DFT results

Q: What does r²SCAN give for YRh6B4 in P-6m2, no. 187?
A: The formation energy is -0.4 eV per atom.

Q: What does r²SCAN give for Cs2Au2Cd in Immm?
A: The formation energy is -0.2 eV per atom.

Q: What does PBE give for Pt2GaAl2 in P-3m1, no. 164?
A: The formation energy is -0.8 eV per atom.

Task: estimate the r²SCANh result for BaSrTi2O6 in Cm, no. 8.
Answer: formation energy -3.5 eV per atom